Calculated properties

[LDA] Cu2ZrS3 in C2/m, No. 12, (110) face, 10.9-Å-thick slab: electron affinity = 4.82 eV
[PBEsol] Zn4STe3 in I-42m, (100) surface, 11.8 Å film: electron affinity = 3.99 eV
[r2SCAN] NaCdSbS3 in C2/c, (001) surface, 16.5 Å film: electron affinity = 2.82 eV
[PBEsol] NbS2H, two-dimensional crystal: electron affinity = 4.29 eV
[BEEF-vdW] ordered Sn0.5Ge0.5O2 in Pmmm, No. 47, (001) face, 9.8-Å-thick slab: electron affinity = 5.91 eV
[r2SCAN+SOC] BaCaGe in Pnma, No. 62, (100) face, 4.2-Å-thick slab: electron affinity = 1.91 eV
[SCAN+rVV10] Pd2GeO6, substitutional As on the O site (next to 2 Ge and 1 Pd) in a sheet, 1 of 30 replaced (remark: doubtful): electron affinity = 6.40 eV
[r2SCAN] double perovskite Sc2MnNiO6, (010) face, 8.0-Å-thick slab (remark: not the ground state): electron affinity = 4.77 eV
[HSE06] CsSrBiBr6 in P312, No. 149, (11-20) face, 7.6-Å-thick slab: electron affinity = 2.57 eV
[r2SCAN] calcium carbonate in P-1, No. 2, (001) face, 6.2-Å-thick slab: electron affinity = 0.98 eV
[HSE06+D3] CaSn2O3 in Pnma, No. 62, two-dimensional crystal, 1 ML: electron affinity = 2.37 eV
[r2SCAN+SOC] Sc2Ga3AlN6 in C2/m, No. 12, (100) face, 13.6-Å-thick slab: electron affinity = 2.91 eV
[MS0] AgCuAl2Se4 in I-42m, No. 121, (100) face, 5.6-Å-thick slab: electron affinity = 4.64 eV
[PBEsol] SrSiV2O8 in P-3, (10-10) surface, 4.6 Å film: electron affinity = 5.32 eV
[MS1] Cu2AlBS4 in I-4, No. 82, (100) face, 5.1-Å-thick slab (remark: doubtful: the cells may differ in a second way, such as a distortion that only some of them made, so their differences needn't come from the stated change): electron affinity = 3.42 eV
[HSE06] LaAuSn in F-43m, No. 216, (110) face, 9.7-Å-thick slab: electron affinity = 3.17 eV
[PBEsol] rhombohedral sodium azide, (10-10) face, 10.5-Å-thick slab: electron affinity = 2.42 eV
[r2SCAN] ordered ZnSe0.4Te0.6 in Imm2, No. 44, (100) face, 8.3-Å-thick slab: electron affinity = 3.33 eV
[r2SCAN] ordered Si0.5Sn0.5 in P-3m1, No. 164, (10-10) face, slab thickness 3.7 Å, H-passivated: electron affinity = 3.24 eV
[r2SCAN] Cd3Zn2SeTe4 in Imm2, (010) surface, 8.8 Å film: electron affinity = 3.81 eV
[PBEsol] Al2SbBi, (110) surface slab, ~9 Å thick, outermost Bi replaced by P: electron affinity = 4.24 eV
[r2SCAN] K2CuNbSe4 in Fddd, (100) surface, 5.7 Å film: electron affinity = 3.46 eV
[HISS+SOC] Fr2VOF5 in I4mm, No. 107, (100) face, 9.5-Å-thick slab: electron affinity = 4.00 eV
[HSE06] ScBN2 in P3m1, No. 156, (11-20) face, 9.1-Å-thick slab: electron affinity = 1.21 eV
[PBEsol+D3(BJ)] Ca2SCl2 in R-3m, No. 166, two-dimensional crystal, 1 ML: electron affinity = 3.43 eV
[r2SCAN] CsAlSe2 in C2/c, No. 15, (100) face, 10.6-Å-thick slab: electron affinity = 2.04 eV
[HSE06] diarsenic trioxide, neutral O-site vacancy (site 1 of 3) in a sheet, simulation box of 20 atoms: electron affinity = 2.03 eV
[r2SCAN] Li4BaBi2 in R-3m, No. 166, (10-10) face, 7.0-Å-thick slab (remark: doubtful: the cells may differ in a second way, such as a distortion that only some of them made, so their differences needn't come from the stated change): electron affinity = 2.83 eV
[r2SCAN+rVV10] manganese(II) hexafluorotitanate in Fm-3m, No. 225, (001) face, 11.9-Å-thick slab: electron affinity = 5.00 eV
[optB88-vdW] Ca4AgCuN2 in Amm2, (010) surface, 3.5 Å film: electron affinity = 2.29 eV
[r2SCAN+rVV10] monoclinic iron(III) arsenate in P2_1/c, No. 14, (010) face, 12.2-Å-thick slab (remark: not the ground state): electron affinity = 5.68 eV
[BLYP] MgZn2Te3 in Cmc2_1, No. 36, (110) face, 12.8-Å-thick slab: electron affinity = 3.03 eV